Simulation summary

Na2Ba6BiSbO12 [R-3] / PBE (remark: doubtful: it includes the strain energy of another functional's geometry) / formation energy referenced to the R-3c phases of NaBa3BiO6 and NaBa3SbO6: 0.459 meV per atom